{"compound": "Σ11(113)[1-10] symmetric tilt GB in fcc Ag", "method": "r²SCAN", "remark": "this method missed its lab check", "grain boundary energy [J/m²]": 0.181, "excess volume per area [Å]": 0.16}
{"compound": "hydrogen-terminated Ge(111) surface", "system": "reaction AsH3(g) + H* → AsH2* + H2(g) (exchange with a surface group; the two bonds swap partners) at a surface Ge atom, slab model with a 1.25 nm² lateral cell", "method": "HSE06-D3(BJ)//r2SCAN+rVV10", "remark": "not checked against measurements", "adsorption energy before reaction (negative if bound) [eV]": -0.24, "reaction energy (from the separated reactants to the separated products) [eV]": -0.65, "reaction energy (from the separated reactants to the adsorbed products, before desorption) [eV]": -0.70, "desorption energy of the gaseous product [eV]": 0.05}
{"compound": "amorphous In-Ga-Zn oxide (In:Ga:Zn = 1:1:2)", "system": "O atom (neighbours Ga at 1.86 Å (which has 4 O), Zn at 1.93 Å (4 O), Zn at 1.98 Å (4 O), Zn at 2.27 Å (4 O); 2.73 Å from the defect) at an O vacancy (charge 0; the missing O was bonded to 1 Ga and 2 Zn; nearest metals Ga at 1.5 Å, Zn at 1.6 Å, Zn at 1.7 Å, Zn at 3.2 Å and Ga at 3.3 Å)", "method": "r²SCAN", "remark": "such values missed their lab check; a learned potential made the glass", "quadrupole coupling C_Q of ¹⁷O [MHz]": -2.54, "field-gradient asymmetry η": 0.27}
{"compound": "isolated Bi atom on substrate-free single-layer h-BN with a 21.8° misorientation tilt boundary of pentagons and heptagons having homonuclear N-N bonds", "system": "adsorbed state reached from the upper face, periodic substrate layer of 96 atoms", "method": "r2SCAN+rVV10", "remark": "the cell has a second, opposite boundary", "highest filled level relative to the vacuum (on the atom's side) [eV]": -5.39, "lowest empty level relative to the vacuum (on the atom's side) [eV]": -2.87}
{"compound": "rutile-structured TiO2 with Ti-site Sn substitution (7 in 8 f.u.)", "system": "one quasi-random cell, stress-free, space group Immm, the ideal rutile cell's axes a ≤ b, single domain at 0 K and fixed strain", "method": "GGA-PBEsol", "remark": "the same calculation in r2SCAN+rVV10 missed its lab check; undoped rutile TiO2 comes out much too soft", "permittivity between fields of ±1 MV/cm (along b)": 19.1, "polarization induced by 1 MV/cm (along b) [μC/cm²]": 1.60, "energy density stored at 1 MV/cm (along b) [J/cm³]": 0.81}
{"compound": "bare Ir(111) slab", "system": "W atom (in Cl3OW; bonded to O and 3 Cl, and to 2 Ir of the surface) of reacted WOCl4 (split into Cl3OW (on Ir) and Cl (on Ir)), surface concentration Γ = 0.98 nm⁻²", "method": "r2SCAN on r2SCAN+rVV10 geometries", "remark": "other products may be lower", "Bader charge of W (ground state) [e]": 2.04, "Bader charge of W (with the core hole, counting its charge) [e]": 1.58, "adsorbate's gain of Bader electrons with the core hole (which overstates the charge transfer)": 1.21}
{"compound": "nitrogen vacancy (V_N) in the vicinity of the Si3N4/Si(111) interface", "system": "3-coordinated site (all Si) in amorphous Si3N4, 3.6 Å away from interface 2", "method": "r²SCAN", "remark": "one site in one model; one charge is only metastable; the glass itself may hold the carrier; includes a wider rearrangement of the stack; the carrier is trapped on other atoms nearby; its rebonding leaves an atom further out short of a bond; not converged with the cell's size; the same calculation in HSE06 missed its lab check", "transition level above valence band of Si (+2/+1) [eV]": -0.74, "transition level above valence band of Si (+1/0) [eV]": 1.05}
{"compound": "gaseous BCl3(SMe2)", "system": "name: trichloro(dimethyl sulfide)boron", "method": "CCSD(T)//ωB97X-D3(BJ)", "remark": "not checked against measurements", "vertical ionization energy [eV]": 10.48, "adiabatic ionization energy (the cation is in loosely held pieces) [eV]": 9.02, "adiabatic electron affinity (the anion is in loosely held pieces) [eV]": 0.88, "anion vertical detachment energy (the anion is in loosely held pieces) [eV]": 4.50}
{"compound": "a-HfO2 (6.7 OH/nm²)", "system": "C atom (bonded to H and 2 C) of intact adsorbed hexafluoroacetylacetone (enol), surface concentration Γ = 0.84 nm⁻²", "method": "PBEsol ΔSCF on r2SCAN+rVV10 geometries", "remark": "its lab check passed, but had no case like this; one small patch, and a learned potential made the glass; at best metastable, as a reacted form is lower; a bond of the surface opens", "core-level C 1s binding energy (from the vacuum level of the adsorbate-free surface, calibrated to one measured line) [eV]": 289.46}
{"compound": "cubic diamond (carbon)", "system": "divacancy (V2), charge 0, spin 1, about C2 symmetry, nucleus: C with 4 C at 1.54 to 1.55 Å, 4.44 Å from the atom with the most spin, mean of 2 alike", "method": "HSE", "remark": "the ground state is unsure; may be spin-contaminated", "isotropic ¹³C hyperfine coupling a [MHz]": 13.5, "axial ¹³C hyperfine coupling b (A∥ = a + 2b) [MHz]": 2.00, "net spin on the atom (in its Voronoi cell) [electrons]": 0.031, "net s spin on the atom (in its PAW sphere) [electrons]": 0.004, "net p spin on the atom (in its PAW sphere) [electrons]": 0.020}
{"compound": "adsorbed Cu cluster of size n = 5 on W(110)", "system": "unreacted adsorbed state", "method": "r2SCAN+rVV10", "remark": "this method missed its lab check", "energy of the heaped or upright form less the flat-lying form [eV]": 1.02}
{"compound": "Ru(0001) (clean surface)", "system": "reaction TiCl4 → TiCl4* (between the inhibitors) at a full inhibitor layer of bis(dimethylamino)dimethylsilane (bound by SiMe2(NMe2)2 → SiC6H17N2* + ½ H2; 1.9 per nm²), 1.57 nm² periodic slab, gas held at 10 Pa", "method": "transition-state theory on rev-vdW-DF2//r2SCAN+rVV10", "remark": "not checked against measurements; from a constrained structure, not a true saddle; other bonds change too; the adsorbed precursor is ionized, so this holds only at about one per cell; the inhibitors move aside, over an unknown barrier; the top may be a constrained point on the way into the layer; with estimated vibrations", "log10 of the net rate per site in s⁻¹, ignoring competing reactions (150 °C)": 4.0, "log10 of the net rate per site in s⁻¹, ignoring competing reactions (250 °C)": 3.5, "log10 of the net rate per site in s⁻¹, ignoring competing reactions (350 °C)": 2.0}
{"compound": "rutile TiO2 with 2 Ti replaced by Al and 1 oxygen vacancy in a supercell of 16 formula units", "system": "(001) film, biaxial strain η = -2%, minimum-energy configuration among those sampled, Cm space group, ideal rutile coordinates with a ≤ b, single domain, strain-clamped, at 0 K", "method": "GGA-PBEsol", "remark": "the same calculation in r2SCAN+rVV10 missed its lab check; the rutile cell can't hold a distortion that may lower it; functionals disagree on whether it's polar; seems to include a switch that may be irreversible; the cell is polar, so this may be a frozen ferroelectric's response; undoped rutile TiO2 comes out much too soft", "permittivity between fields of ±1 MV/cm (normal to the film)": 249, "polarization induced by 1 MV/cm (normal to the film, in the stiffer sense) [μC/cm²]": 19.00, "energy density stored at 1 MV/cm (normal to the film, in the stiffer sense) [J/cm³]": 6.31}
{"compound": "gaseous aniline⁺", "system": "doublet, cation of: aniline", "method": "ωB97X-D3(BJ)", "N-H bond length [Å]": 1.012, "N-C bond length [Å]": 1.327, "shortest C-C bond length [Å]": 1.373, "longest C-C bond length [Å]": 1.439, "C-H bond length [Å]": 1.094}
{"compound": "molecular O2 at an interstitial site in a-In-Zn-O (In:Zn atomic ratio 1:3)", "system": "at a site beside a void where it rests at charge -1 as a superoxide ion, with O bonded to Zn at 2.15 Å, Zn at 2.31 Å, and O bonded to Zn at 2.06 Å, Zn at 2.21 Å, Fermi level at the conduction band minimum, against O2 gas", "method": "r²SCAN", "remark": "a learned potential made the glass; not checked against measurements, and a related check on crystals missed; without dispersion; one site in one model", "formation energy (charge -1) [eV]": 0.30}
{"compound": "Si2H6 adsorbed on Mo(110) precovered with 6.2 I per nm²", "system": "1.12 nm² cell", "method": "RPBE//rev-vdW-DF2", "remark": "the same calculation in rev-vdW-DF2 missed its lab check on clean surfaces; it may split as it lands", "adsorption energy (negative if bound) [eV]": 0.22}